| formula | case | functional | remark | result |
|---|---|---|---|---|
| clean Cu(100) | surface Cu atom (bonded to 8 Cu, and to 2 C of the adsorbate; 0.1 Å above the adsorbate-free surface's top heavy atom) beside intact adsorbed acetylacetone (enol), coverage 0.99 × 10¹⁴ cm⁻² | r2SCAN on r2SCAN+rVV10 geometries | - | Q_Bader of Cu (ground state) 0.12 e; QTAIM charge of Cu in the presence of the core hole, including the hole's charge 0.61 e |
| Cu2O(111) (clean surface) | surface Cu atom (bonded to O, and to N of the adsorbate; 0.4 Å below the adsorbate-free surface's top heavy atom; one of 2 alike) beside intact adsorbed HfCp(NMe2)3, coverage 0.81 × 10¹⁴ cm⁻² | r2SCAN on r2SCAN+rVV10 geometries | another termination may be more stable; the surface is metastable, as it has a lower form; partly dissociated, with a bond stretched by over 18% | Q_Bader of Cu (ground state) 0.51 e; QTAIM charge of Cu in the presence of the core hole, including the hole's charge 1.07 e; full span of initial-state Cu 2p3/2 XPS shifts within the set of like atoms (highest − lowest) 0.07 eV |